DFT results

compound	space group	case	theory	result
ZrIrCoAl	F-43m	+1.2% (001) biaxial strain	HSE06 hybrid DFT	density of states N(E) averaged over approximately EF ± 0.2 eV 0.210 states/eV per atom; spin polarisation of the electronic states near the Fermi level 100 %; max. atomic spin moment ms 1.627 Bohr magnetons; E(ε) − E(0) 3.472 meV atom⁻¹; ⟨σ∥⟩ (tension positive) 3.106 GPa
Hf2TaMoC4	I4/mmm	-	rMS-RPBEl	density of states N(E) averaged over approximately EF ± 0.2 eV 0.298 states/eV per atom